Calculated properties

1. chlorine-covered germanium (001) 2×1 surface, reaction SiH2Cl2(g) + Cl* → H* + SiHCl3(g) (exchange with a surface group; the two bonds swap partners) at a surface Sn atom next to Ge, 2.56 nm² supercell: transition-state theory on ωB97M-V//r²SCAN+rVV10 (remark: not checked against measurements) log rate (base 10, s⁻¹ per free site) with the gas at 1 Torr as the initial state, at 300 °C -9.5, log rate (base 10, s⁻¹ per free site) with the gas at 1 Torr as the initial state, at 400 °C -7.9, log rate (base 10, s⁻¹ per free site) with the gas at 1 Torr as the initial state, at 500 °C -6.8, log10 k_ads→TS (k in s⁻¹) at 300 °C -0.6, log10 k_ads→TS (k in s⁻¹) at 400 °C 1.2, log10 k_ads→TS (k in s⁻¹) at 500 °C 2.6
2. H-covered Si(110) with one adatom bound to each topmost Si, etch step (*Si)(*SiH)2Si• + CH3F(g) → (*Si)(*SiH)2SiF + CH3(g) (the dangling bond taking F from CH3F), cell area 1.25 nm²: transition-state theory on RPBE//r²SCAN+rVV10 (remark: r2SCAN+rVV10 missed its lab check on barriers; semilocal DFT tends to lower or remove radicals' barriers) log10 of the rate of passage through the TS in s⁻¹ per free site from the gas-phase reactant at 1 Torr and 25 °C -10.0, log10 of the rate of passage through the TS in s⁻¹ per free site from the gas-phase reactant at 1 Torr and 250 °C -4.0, log10 of the rate of passage through the TS in s⁻¹ per free site from the gas-phase reactant at 1 Torr and 600 °C -0.5
3. α-cristobalite SiO2(101) with 4.9 single Si-OH groups per nm², reaction O-WCl4* + Si2H6 → O-WHCl3* + SiH2(SiH3)Cl (ligand swap with a co-reactant; following O-H* + WCl5 → O-WCl4* + HCl; the grafted W is bonded to one O and one OH of the surface), 1.63 nm² supercell: transition-state theory on RPBE//r²SCAN+rVV10 (remark: not checked against measurements; the reference surface relaxed to a lower form) log rate (base 10, s⁻¹ per free site) with the gas at 1 Torr as the initial state, at 100 °C -9.2, log rate (base 10, s⁻¹ per free site) with the gas at 1 Torr as the initial state, at 200 °C -6.7, log rate (base 10, s⁻¹ per free site) with the gas at 1 Torr as the initial state, at 300 °C -5.0, log rate (base 10, s⁻¹ per free site) with the gas at 1 Torr as the initial state, at 400 °C -3.9
4. H-covered Ge(110) with one adatom bound to each topmost Ge, etch step (*Ge)(*GeH)2GeF + HF(g) → (*GeH)2GeF2 + *GeH (HF breaking the Ge-Ge back bond), cell area 1.36 nm²: transition-state theory on RPBE//r²SCAN+rVV10 (remark: r2SCAN+rVV10 missed its lab check on barriers) log10 of the rate of passage through the TS in s⁻¹ per free site from the gas-phase reactant at 1 Torr and 25 °C -22.8, log10 of the rate of passage through the TS in s⁻¹ per free site from the gas-phase reactant at 1 Torr and 250 °C -11.6, log10 of the rate of passage through the TS in s⁻¹ per free site from the gas-phase reactant at 1 Torr and 600 °C -5.6, log10 of the elementary-step rate constant in s⁻¹ from the adsorbed state at T = 25 °C -15.5
5. uncovered GaAs(110) surface, reaction N2H4 → NHNH2* + H* (dissociative adsorption), 1.35 nm² supercell: transition-state theory on rev-vdW-DF2//r²SCAN+rVV10 (remark: r2SCAN+rVV10 missed its lab check on barriers) log rate (base 10, s⁻¹ per free site) with the gas at 1 Torr as the initial state, at 300 °C -3.2, log rate (base 10, s⁻¹ per free site) with the gas at 1 Torr as the initial state, at 400 °C -2.6, log10 k_ads→TS (k in s⁻¹) at 100 °C -9.5, log10 k_ads→TS (k in s⁻¹) at 200 °C -5.0, log10 k_ads→TS (k in s⁻¹) at 300 °C -2.0, log10 k_ads→TS (k in s⁻¹) at 400 °C 0.0
6. diamond(100)-(2×1), with one F on each dimer atom, etch step (*C)2(*CF)CF + HF(g) → (*C)2CF2 + *CHF (HF breaking the C-C dimer bond), 1.01 nm² cell: transition-state theory on r²SCAN+rVV10 (remark: this method missed its lab check on barriers) log10 of the rate of passage through the TS in s⁻¹ per free site from the gas-phase reactant at 1 Torr and 25 °C -97.8, log10 of the rate of passage through the TS in s⁻¹ per free site from the gas-phase reactant at 1 Torr and 250 °C -54.8, log10 of the rate of passage through the TS in s⁻¹ per free site from the gas-phase reactant at 1 Torr and 600 °C -31.9, log10 of the elementary-step rate constant in s⁻¹ from the adsorbed state at T = 25 °C -91.9
7. clean InP(111)A-2×2, reaction CBr4(g) → CBr3* + Br* (dissociative adsorption; CBr3 goes to the P atom and Br to the In atom) at two bonded surface atoms (bare In and bare P), 1.80 nm² cell: transition-state theory on rev-vdW-DF2//r²SCAN+rVV10 (remark: r2SCAN+rVV10 missed its lab check on barriers; a spin crossing wasn't calculated) log rate (base 10, s⁻¹ per free site) with the gas at 1 Torr as the initial state, at 400 °C 3.0, log rate (base 10, s⁻¹ per free site) with the gas at 1 Torr as the initial state, at 550 °C 2.8, log rate (base 10, s⁻¹ per free site) with the gas at 1 Torr as the initial state, at 700 °C 2.8, log10 k_ads→TS (k in s⁻¹) at 400 °C 11.2, log10 k_ads→TS (k in s⁻¹) at 550 °C 11.6, log10 k_ads→TS (k in s⁻¹) at 700 °C 11.8
8. adsorbate-free GaAs(110), reaction Ga(CH3)3(g) → Ga(CH3)2* + CH3* (dissociative adsorption; Ga(CH3)2 goes to the Sb atom and CH3 to the Ga atom) at two bonded surface atoms (bare Ga and bare Sb), 1.35 nm² supercell: transition-state theory on RPBE//r²SCAN+rVV10 (remark: r2SCAN+rVV10 missed its lab check on barriers) log rate (base 10, s⁻¹ per free site) with the gas at 1 Torr as the initial state, at 400 °C -4.9, log rate (base 10, s⁻¹ per free site) with the gas at 1 Torr as the initial state, at 550 °C -4.0, log rate (base 10, s⁻¹ per free site) with the gas at 1 Torr as the initial state, at 700 °C -3.4